We ran r2SCAN+rVV10 on the reaction Si-N + HCl → Si-Cl + H-N of one molecule with one Si-N bond in hydrogenated amorphous silicon carbonitride (SiCN:H) with 39% H (modelled as Si36N22C28H54) (at one 1.79 Å bond picked for a low product and as typical, with the attacked Si bonded to 4 N, and the leaving N to 3 Si at angles of 112° and 127° to the bond) (remark: barely checked against measurements; the glass is a bond-switching model; probably about 0.2 eV too low, to judge by coupled cluster on molecules; the highest of 3 saddles; a higher saddle may lie on the way) and found that its E$_{TS}$ (vs. free gas + empty glass) is 0.44 eV and its reaction barrier measured from the molecule's most stable state beside the bond is 0.80 eV.

When interstitial H next to interstitial O in bixbyite In2O3 [Ia-3] (charge -1, C3 symmetry) is calculated with PBEsol at r2SCAN's lattice, the H...O separation between the hydrogen of the defect and the closest acceptor it points towards is 2.328 angstrom and the bond length r(O–H) in the defect centre is 0.981 angstrom.

When the N_O defect in a-Ga-Zn-O (Ga/Zn = 5/1) (at an O site originally bonded to Ga at 1.84 Å, Ga at 1.92 Å, Ga at 1.96 Å, Fermi level at the conduction band minimum, against ½N2 and ½O2) is calculated with HSE06 (relaxed in HSE06) (remark: a learned potential made the glass; not checked against measurements, and a related check on crystals missed; one site in one model), the defect formation energy, q = +1 is 6.60 eV, the defect formation energy, q = 0 is 4.71 eV and the defect formation energy, q = -1 is 3.38 eV.

When SiH$_4$ on fluorinated α-Al$_2$O$_3$(0001) with 5.1 nm⁻² terminal F and 5.1 nm⁻² bridging F (coverage 0.73 per nm², intact) is calculated with RPBE-D3//r2SCAN+rVV10 (remark: not checked against measurements), the adsorption energy (negative if bound) is -0.25 eV.

We ran ωB97M-V with measured sublimation enthalpies and rev-vdW-DF2's formation energy of the solid on the reaction Co(iPr-dad)2(g) + 3/2 SiH3Cl(g) → CoSi(s) + 2 CH3CH(CH3)NCCHNC(CH3)CH3(g) + 1/2 SiHCl3(g) + 4 H2(g) (iPr-dad: 1,4-diisopropyl-1,4-diazabutadiene) (remark: this method missed its lab check) and found that its enthalpy change of the reaction at 298 K is 2.10 eV.

When an O atom (bonded to 1 In, 1 Ga and 2 Zn; 3.86 Å from the defect) at interstitial H (charge -1; as H on metal; nearest metals Ga at 1.6 Å, Ga at 2.0 Å, In at 2.6 Å, Zn at 3.5 Å and Zn at 3.5 Å) in InGaZnO$_4$ quenched into the amorphous state at 270 K ps⁻¹ is calculated with HSE06 on r2SCAN geometries (remark: such values missed their lab check; a learned potential made the glass; usually not the lowest form at this charge), the electric quadrupole coupling constant C_Q of the O-17 nucleus is 2.52 MHz.

We ran LAK on r2SCAN geometries on an O atom (bonded to 2 In and 1 Ga; to 3 In and 1 Ga without the defect; 3.08 Å from the defect) at an O vacancy holding one H (charge +1; as H on metal; the missing O was bonded to 3 In and 1 Zn; nearest metals In at 2.1 Å, In at 2.2 Å, Zn at 2.4 Å, In at 2.8 Å and In at 3.4 Å) in a-In–Ga–Zn–O with cation ratio In:Ga:Zn = 10:1:1 (remark: such values missed their lab check; a learned potential made the glass) and found that its electric quadrupole coupling constant C_Q of the O-17 nucleus is 4.11 MHz.

When gaseous SI⁻ (singlet, anion of: sulfur monoiodide) is calculated with ωB97X-D3(BJ), the interatomic distance d(S-I) is 2.381 angstrom.